First-principles data

Within r2SCAN+rVV10, Cs2PbZnBr6 in Fm-3m is found to have an enthalpy of formation of -1.45 eV atom⁻¹.

tetragonal Ni1 Ru5 V4 in P4/mmm was studied in DFT-r2SCAN, where its enthalpy of formation equals -0.25 eV atom⁻¹.

monoclinic F7 Np1 Tl3 in Cm was studied in r2SCAN+U, where its enthalpy of formation equals -2.87 eV atom⁻¹.

La6Sn2BiTe3 in C2/m was studied in r2SCAN+rVV10, where its enthalpy of formation equals -1.49 eV atom⁻¹.